DFT results

With PBE+D3, we obtain for SnCd4SiO8 (F-43m) a CBM effective mass of 0.19 m_0.
With DFT-LDA, we obtain for bcc indium metal an average DOS within approximately ±0.2 eV of the Fermi level of 0.482 states/eV per atom.
Calculations on RuFe7 (P-6m2) (16 GPa) with SCAN yield an average DOS within approximately ±0.2 eV of the Fermi level of 0.980 states/eV per atom.
Calculations on Pb4S3Te (Cm) with DFT (PBE) yield an atomic volume of 36 Å3/atom.
Calculations on Co2Fe2N (P4/mmm) (+1.6% (001) biaxial strain, out-of-plane dimension fixed) with DFT-LDA yield a calculated bandgap energy of 0.0 eV.
With EAM (force field), we obtain for WTiAl10 (P312) (-3% uniaxial strain along [0001]) an atomic volume of 17 Å3/atom.
With WC, we obtain for CrTi2N3 (P-3m1) an average DOS within approximately ±0.2 eV of the Fermi level of 0.472 states/eV per atom, a spin polarization around the Fermi energy of 12.64 % and a maximum site-projected spin moment of 1.936 μB.
With SevenNet-0 (machine-learned potential), we obtain for NiRuGe4 (R-3m) (+2% (11-20) biaxial strain) an atomic volume of 17 Å3/atom.
With DFT (PBE), we obtain for an ultrathin sheet of W3MoS2Se6 (+3% equibiaxial in-plane strain) an E(ε) − E(0) of 23.77 meV per atom and an average in-plane stress σ2D (+ tensile, − compressive) of 3.915 N/m.
With DFT (PBEsol), we obtain for Ge3Si3N8 (C2) (on the lattice of Zr3Si3N8) a calculated bandgap energy of 1.4 eV.
With GW (G0W0@PBE), we obtain for AlGaIn2O6 (P-6m2) (+1% (0001) biaxial strain, out-of-plane dimension fixed) a calculated minimum vertical band gap of 3.514 eV.
With DFT (r2SCAN), we obtain for GeSi3O8 (C2/m) an a of 8.467 Å, a cell length b of 5.454 Å, a cell parameter along the c axis of 4.244 Å, a density of 4.827 g/cm³, an average nearest-neighbor distance ⟨dNN⟩ of 1.774 Å and a β angle of the conventional unit cell of 90.45 degrees.
Calculations on Na3SbS4 (I-43m) with AM05 yield a CBM effective mass of 0.80 m_0.
With DFT (PBEsol), we obtain for rhombohedral BiAlO3 (R3c) (at 5 GPa) a volume change of -3.291 %.
With MS2, we obtain for KI (Pm-3m) an elastic constant C44 of 3.94 GPa.
With DFT (r2SCAN), we obtain for TaTiSiGe (Pmn2_1) an average DOS within approximately ±0.2 eV of the Fermi level of 0.564 states/eV per atom.